DFT results

crystal, case, theory, remark, reaction energy for separately adsorbed reactants and products [eV]
splitting of CHCHCCHCHCHCO* into co-products CHCHCHCCHCH* and CO* on the (100) face of rhodium, -, r2SCAN+rVV10//rev-vdW-DF2, not checked against measurements, -0.26
N2H4(ad) → 2 NH2(ad) on Ir(111) (PF3 precoverage: 2.9 nm⁻²), supercell area of 1.03 nm², rev-vdW-DF2, not checked against measurements, -1.01